First-principles data

reaction Rh(EtCp)(cod)* → Rh(cyclo[C(CHCH3)CHCHCHCH])(cod)* + H* on Rh(211) precovered with 7.9 NH per nm², 1.78 nm² cell, cod: 1,5-cyclooctadiene by harmonic transition-state theory on rev-vdW-DF2 (remark: this method missed its lab check on clean surfaces' barriers; any barrier to entering the layer is left out; may be too fast, as any rise to the separated fragments isn't counted) -> log10 of the probability of reaction per impinging gas molecule at 300 °C, provided the layer does not block it -3.2
reaction Ru(dmbd)(CO)3* → Ru(CO)3* + dmbd* on Ru(10-15) precovered with 1.2 dmbd per nm², 1.69 nm² cell, dmbd: 2,3-dimethylbutadiene by harmonic transition-state theory on rev-vdW-DF2 (remark: this method missed its lab check on clean surfaces' barriers; may be too fast, as any rise to the separated fragments isn't counted) -> log10 of the probability of reaction per impinging gas molecule at 300 °C, provided the layer does not block it 0.0
elementary step NH3* → NH2* + H* on PF3-covered Mo(110) with 3.6 preadsorbed PF3 per nm², 1.12 nm² cell by harmonic transition-state theory on r2SCAN+rVV10//rev-vdW-DF2 (remark: the same calculation in rev-vdW-DF2 missed its lab check on clean surfaces' barriers; any barrier to entering the layer is left out) -> log10 of the probability of reaction per impinging gas molecule at 300 °C, provided the layer does not block it 0.0
dissociation of RuCl4* into RuCl3* and Cl* on the Al-terminated RuAl(100) surface precovered with 14.9 Al atoms/nm², 1.07 nm² cell by harmonic transition-state theory on optB88-vdW//rev-vdW-DF2 (remark: the same calculation in rev-vdW-DF2 missed its lab check on clean surfaces' barriers; the saddle has no imaginary mode on a rigid slab; the layer is metastable; the saddle is mainly another motion than the bond's breaking; may be too fast, as any rise to the separated fragments isn't counted) -> reactive sticking coefficient at 300 °C (log10) 0.0
elementary step HI* → H* + I* on F/Ir(111) (F precoverage 13.6 nm⁻²), 1.03 nm² cell by harmonic transition-state theory on r2SCAN+rVV10//rev-vdW-DF2 (remark: the same calculation in rev-vdW-DF2 missed its lab check on clean surfaces' barriers; any barrier to entering the layer is left out) -> log10 of the probability of reaction per impinging gas molecule at 300 °C, provided the layer does not block it 0.0
elementary step SiH2Cl2* → SiH2Cl* + Cl* on NiSi(111) (Ni/Si termination) precovered with 1.9 ethylcyclopentadienyl (EtCp) per nm², 1.54 nm² cell by harmonic transition-state theory on optB88-vdW//rev-vdW-DF2 (remark: the same calculation in rev-vdW-DF2 missed its lab check on clean surfaces' barriers; any barrier to entering the layer is left out; only an estimate, as no saddle converged) -> log10 of the probability of reaction per impinging gas molecule at 300 °C, provided the layer does not block it -1.0
reaction Co(EtCp)2* → Co(cyclo[C(CHCH3)CHCHCHCH])(EtCp)* + H* on Si-terminated CoSi2(111) precovered with 4.7 I per nm², 1.49 nm² cell by harmonic transition-state theory on r2SCAN+rVV10//rev-vdW-DF2 (remark: the same calculation in rev-vdW-DF2 missed its lab check on clean surfaces' barriers; may be too fast, as any rise to the separated fragments isn't counted) -> log10 of the probability of reaction per impinging gas molecule at 300 °C, provided the layer does not block it -3.8
the reaction Si3H8* → SiH3SiH2SiH2* + H* on Si-terminated Mo3Si(110) precovered with 17.0 O per nm², 1.35 nm² cell by harmonic transition-state theory on r2SCAN+rVV10//rev-vdW-DF2 (remark: the same calculation in rev-vdW-DF2 missed its lab check on clean surfaces' barriers; the layer has a lower arrangement that the search missed; the surface itself rearranges; counts from the reactant's rearranged layer; the top may be too high, as its layer is in a higher form than the reactant's; the search may have missed a lower arrangement of the layer; may include a further rebuilding of the surface; a lower path, on which other bonds change too, may exist) -> log10 of the probability of reaction per impinging gas molecule at 300 °C, provided the layer does not block it -9.6